DFT results

At the TPSS level, tetragonal Ga₃B₂N₅ (I4̄m2) shows a CBM effective mass of 0.31 mₑ. At the GLLB-SC level, orthorhombic PbTiO₄ (Cmmm) shows a CBM effective mass of 0.35 mₑ.